DFT results

When K2BC3F (Pmm2) is calculated with G0W0@r²SCAN, the computed E_g^dir (G0W0+SOC) is 1.43 eV and the computed difference between the direct and fundamental band gaps (G0W0+SOC) is 0.00 eV.
When orthorhombic Cu2MoO6Pb (Pbca) is calculated with r²SCAN+U, the magnetization M is 0.0 μB/atom.